crystalline InGaZnO4 (R3m) containing 4.9×10²⁰ cm⁻³ of substitutional W on 4% of the Ga positions, Ga and Zn on distinct layers, neutral supercell dopants, host r2SCAN lattice constants, 3m site symmetry, SOC neglected | DFT-r2SCAN (remark: not checked against measurements; another form is close in energy, and other methods may prefer it) | mean energy of the second-lowest majority-spin W d level in the conduction band above the valence band edge: 3.61 eV | bottom of the second-lowest W d level in the conduction band in the majority-spin channel, referenced to the valence band maximum: 3.47 eV | upper edge of the second-lowest majority-spin W d resonance in the conduction band relative to the VBM: 3.71 eV | electron occupancy of the next-to-lowest majority-spin W d level lying in the conduction band: 0.0 % | W projection of the second-lowest majority-spin W d-like band in the CB: 52 %